Calculated properties

Calculations on La₂I₃Cl₃ [P-6] with r2SCAN+rVV10 yield a mean atomic volume of 32 Å³ per atom.
With r2SCAN+rVV10, we obtain for Ca11Bi10 [I4/mmm] a heat of formation of -1.0 eV/atom.